DFT results

[DFT-LDA] Al2InP3 (Imm2), (100) surface plane, 7.9 Å film: CBM depth below vacuum = 4.3 eV